First-principles data

TASK predicts that Ga2SnS (I-42d) has a calculated electronic band gap of 0.9 eV.
r2SCAN gives the (100) surface of ThGe2 (Cmmm) a surface energy γ of 1.1 J/m².
r²SCAN+U predicts that thortveitite-type Mg2As2O7 (C2/m) has a heat of formation of -2.1 eV/atom.
LDA predicts that Pt2NiSn (I4/mmm) has a K0 of 233 GPa.
TASK predicts that Ca3MoO6 (R-3) has a calculated smallest vertical gap minus fundamental gap at the TASK level of 0.00 eV.
PBEsol gives W7Mo(10-14) (R-3m) a surface energy γ of 3.7 J/m².
HSE06 with spin-orbit coupling where it matters, at 300 K gives BaPr2PdO5 (P4/mbm) (remark: without spin-orbit coupling) a HSE06 electron DOS mass of 7.27 mₑ.
LDA predicts that Sc2Ni2In (P4/mbm) (compare: mixture) has a V0 (LDA) of 15.86 Å^3/atom and a formation energy in the local density approximation of -0.588 eV/atom.
r2SCAN predicts that ThNi4B(0001) (P6/mmm) (no spin) has a surface energy γ of 1.9 J/m².
r²SCAN+rVV10 gives K2HgTe2 (Ibam) an elastic shear modulus of 7 GPa and a Young's modulus (Y) of 18 GPa.
LDA predicts that Hf3Te4 (C2/m) has a volume per atom of 25 Å^3/atom.
the study of adsorption in HSE06 (starting from r²SCAN's structures) predicts that Ti4NbC3N2(10-110) (R-3m) has a Cl adsorption energy (HSE06) of -1.088 eV.
r2SCAN predicts that Fe6CoSi (R3m) has a largest local moment of 2.83 μB, a saturation magnetization of 2.13 T, an absolute value of the spin polarization at EF of 36 % and an E(lowest non-FM order) − E(FM) of 47 meV per magnetic atom.
r²SCANh predicts that Ba7SrCu16O16 (I-42m) has a ρ_calc of 5.95 g/cm^3 and a signed distance to the hull of all other phases (positive above) of 4 meV atom⁻¹.
r2SCAN predicts that Mg2Co3Si(02-21) (R-3m) has a workfunction of 4.2 eV.
r2SCAN gives YIrSi(211) (P213) a surface energy γ of 1.8 J/m².